First-principles data

According to r2SCAN+rVV10//rev-vdW-DF2, the reaction SiH3CH3* → CH3* + SiH3* on Si-terminated IrSi(011) (axes b < a < c) precovered with 4.4 PF3 per nm² (1.57 nm² cell) (remark: not checked against measurements; an adsorbed state may be short-lived) has a reaction energy with each species adsorbed separately of -0.91 eV.
According to PBE0-D3(BJ)//ωB97X-D3(BJ), the gas-phase oxygen transfer Rh(MeCp) + N2O → RhO(MeCp) + N2 (remark: the same calculation in ωB97M-V missed its lab check on activation energies; a far lower saddle may exist) has an activation enthalpy at 298 K relative to the separated reactants on the triplet surface of -31.9 kJ/mol.
At the PBEsol on HSE06 geometries level, Ru substituting for Si (RuSi) in 4H-carborundum (4H polytype, charge +1, spin 1/2, on the hexagonal site of Si, about C1 symmetry, nucleus: Si with 4 C at 1.87 to 1.90 Å, 3.11 Å from the atom with the most spin) (remark: sensitive to the k-mesh) shows a net unpaired spin inside the atomic Voronoi polyhedron of 0.014 electrons.
At the hybrid DFT (HSE06) level, interstitial O near the interface of Al2O3 on cation-terminated In0.5Ga0.5As(001) (6.0 Å into the In0.5Ga0.5As from interface 2, the lower cation-terminated (001) face of In0.5Ga0.5As against Al2O3, bonded to 1 As + 1 Ga + 1 In at charge +2, bonded to 2 Ga + 2 In at charge -2, Fermi level at the VBM of In0.5Ga0.5As, against O2 molecules) (remark: one site in one model; not checked against measurements) shows a formation energy for a defect charge of 0 of -1.09 eV.